{"formula": "HfZrNb2O8", "sg": "Cm, monoclinic", "xc": "r2SCAN+rVV10", "remark": "doubtful: it includes the strain energy of another functional's geometry", "E_form [eV per atom]": -3.31}
{"formula": "Mg8Pt4Pd2ZnIn", "sg": "P2/m, monoclinic", "xc": "LDA", "remark": "doubtful: it includes the strain energy of another functional's geometry", "E_form [eV per atom]": -0.65}
{"formula": "YAuZn2Ge", "sg": "I4mm", "xc": "vdW-DF-cx", "E_form [eV per atom]": -0.56}
{"formula": "CaMgCoGa2", "sg": "P4/mmm", "xc": "r2SCAN", "remark": "doubtful: it includes the strain energy of another functional's geometry", "E_form [eV per atom]": -0.23}